First-principles data

We ran r2SCAN + T-matrix and Boltzmann transport on Fe replacing C in 3C-SiC (F-43m) (q = +1, S = 1/2, Fe displaced into an interstitial-vacancy-like configuration, defect density 1e20 cm⁻³, without electron-phonon scattering) (remark: this method missed its lab check on dopants that give free carriers; the defect's scattering is probably a little low; leaves out scattering by the defect's spin or reorientation; may not be converged in the phonon mesh) and found that its lattice thermal conductivity at 300 K (free paths limited by boundaries to 20 nm) is 26.3 W/(m K), its lattice thermal conductivity at 300 K (free paths limited by boundaries to 100 nm) is 50.0 W/(m K) and its lattice thermal conductivity at 300 K (free paths limited by boundaries to 1000 nm) is 74.4 W/(m K).